HSE06 gives neutral interstitial hafnium in Hf2Ta2C3 (space group P-1, no. 2) (35-atom cell, from the pure elements) (remark: doubtful: it includes the strain energy of another functional's geometry) an E_form of 8.4 eV.
SevenNet-0 (machine-learned potential) gives a neutral aluminum vacancy defect in Co2AlGe (space group P4/mmm, no. 123) (32-atom cell, from the pure elements) (remark: doubtful: it relaxed to a cell whose proportions differ from the given one's by over 8%) an E_form of 1.4 eV.
r²SCAN+D4 predicts that a neutral selenium antisite on the sulfur site (next to 4 Cd) in Cd3Zn3S2Se4 (space group P3m1, no. 156) (48-atom cell, from the pure elements) has an E_form of 0.3 eV.
r²SCAN+D3(BJ) predicts that a neutral scandium antisite on the gold site (site 1 of 2) in ScAuO3 (space group Cmmm, no. 65) (30-atom cell, from the pure elements) has an E_form of -9.6 eV.
PET-OMat-S (machine-learned potential) gives a neutral Rh vacancy in CaMg8Rh4 (space group C2/m) (26-atom cell, from the pure elements) an E_form of 1.8 eV.
HSE06 predicts that a neutral germanium vacancy defect (site 1 of 2) in GeSi5 (space group R3, no. 146) (48-atom cell, Si-rich) (remark: doubtful: it includes the strain energy of another functional's geometry) has an E_form of 4.3 eV.
MS0 gives a neutral antimony antisite on the gold site in La2AuSb4 (space group P-4m2, no. 115) (28-atom cell, from the pure elements) (remark: doubtful) an E_form of 1.6 eV.
PET-OMAD-S (machine-learned potential) gives a neutral tantalum vacancy defect (site 3 of 3) in Ta6Nb5 (space group C2/m, no. 12) (33-atom cell, Ta-rich) an E_form of 2.8 eV.
SCAN gives a neutral nitrogen vacancy defect (site 4 of 4) in Al3GaN4 (space group P3m1, no. 156) (32-atom cell, from the pure elements) (remark: doubtful: it includes the strain energy of another functional's geometry) an E_form of 6.5 eV.
PBEsol gives a neutral palladium antisite on the titanium site in MgTiPd (space group P4/nmm, no. 129) (54-atom cell, from the pure elements) (remark: doubtful) an E_form of 0.5 eV.
rev-vdW-DF2 predicts that a neutral Pb vacancy (site 3 of 5) in Pb8Se3Te5 (space group P2/m) (32-atom cell, from the pure elements) has an E_form of 2.3 eV.
PET-OMat-S (machine-learned potential) predicts that a neutral magnesium vacancy defect (site 2 of 2) in Mg3Ga2Si3N8 (space group P-4, no. 81) (32-atom cell, from the pure elements) has an E_form of 5.7 eV.
r²SCAN+D3(BJ) gives a neutral antimony antisite on the gallium site (site 4 of 7) in Ga7As3Sb4 (space group Cm, no. 8) (42-atom cell, from the pure elements) (remark: doubtful: it includes the strain energy of another functional's geometry) an E_form of 1.8 eV.
r²SCAN predicts that a neutral lead vacancy defect (site 2 of 2) in Pb3CdSn2S6 (space group P-1, no. 2) (36-atom cell, from the pure elements) (remark: doubtful: it includes the strain energy of another functional's geometry) has an E_form of 1.0 eV.
r²SCAN gives a neutral Zn-on-Mg antisite (next to 3 Mg, 1 Sn and 12 Zn) in Mg3Zn8Sn (space group P3m1) (36-atom cell, from the pure elements) an E_form of 0.7 eV.
LDA gives a neutral selenium antisite on the palladium site (next to 6 Se) in Pd3Se4 (space group R-3m, no. 166) (28-atom cell, Pd-rich) (remark: doubtful: it includes the strain energy of another functional's geometry) an E_form of 1.8 eV.
PET-OMAD-S (machine-learned potential) predicts that a neutral carbon vacancy defect (site 2 of 2) in TaNbC2 (space group R3m, no. 160) (28-atom cell, from the pure elements) has an E_form of 1.5 eV.
r²SCAN gives a neutral Pd-on-Mg antisite in Mg3Y3PdGa2 (space group P31m) (27-atom cell, from the pure elements) an E_form of -0.2 eV.
SG4 predicts that a neutral Ta-on-Mo antisite in TaNb6MoC4 (space group P3m1) (48-atom cell, from the pure elements) (remark: doubtful: it includes the strain energy of another functional's geometry) has an E_form of -0.7 eV.
PBEsol gives a neutral aluminum antisite on the molybdenum site in Ti4MoAl3 (space group P4/mmm, no. 123) (32-atom cell, from the pure elements) an E_form of 0.1 eV.
PBEsol gives a neutral Ta vacancy (site 3 of 3) in Ta5Mo3 (space group P4/mmm) (32-atom cell, Mo-rich) an E_form of 4.0 eV.
PBEsol gives a neutral oxygen vacancy defect in SrPt2O6 (space group P-31m, no. 162) (27-atom cell, from the pure elements) an E_form of 2.0 eV.
PBEsol predicts that a neutral nickel vacancy defect (next to 4 Co, 4 Fe and 4 Pt) in Fe2CoPt3Ni2 (space group Pmmm, no. 47) (32-atom cell, from the pure elements) has an E_form of 2.0 eV.
PET-OMat-S (machine-learned potential) predicts that a neutral S-on-Te antisite (site 2 of 2) in WMo3S4Te4 (space group P-6m2) (48-atom cell, from the pure elements) (remark: doubtful: it includes the strain energy of another functional's geometry) has an E_form of -1.3 eV.